Computed values

## θ-aluminum(III) oxide, hafnium at the aluminum position adjacent to an aluminum monovacancy
HSE06 hybrid DFT results
pair binding energy for Hf_Al[1+] + V_Al[0] -> (Hf_Al–V_Al)[1+] (positive means attraction): 0.38 eV
pair binding energy for Hf_Al[1+] + V_Al[1-] -> (Hf_Al–V_Al)[0] (positive means attraction): 0.62 eV
pair binding energy for Hf_Al[1+] + V_Al[2-] -> (Hf_Al–V_Al)[1-] (positive means attraction): 1.19 eV

## alpha-quartz silicon(IV) oxide (P3₂21), aluminum at the silicon position adjacent to magnesium at the silicon position
HSE06 hybrid DFT results
remark: the host may rearrange around Al_Si–Mg_Si(0); the host may rearrange around Mg_Si(0)
pair binding energy for Al_Si[0] + Mg_Si[0] -> (Al_Si–Mg_Si)[0] (positive means attraction): 1.98 eV